Calculated properties

Formula & Case & Method & Remark & dE_f/dε_∥ ((001) biaxial strain, tension positive, charge state -1, EF = E_VBM) [meV/%] & ∂E_form/∂ε for [100] uniaxial loading with free lateral relaxation, tensile strain positive, charge -1, Fermi energy at the VBM [meV/%] \\
\hline
baddeleyite-type hafnium dioxide & Sc incorporated on the Hf sublattice neighboring Nb incorporated on the Hf sublattice, lowest-energy configuration for each charge state & DD-r²SCAN & the supercell may bias an open shell's anisotropy; not checked against measurements & 7 & -39 \\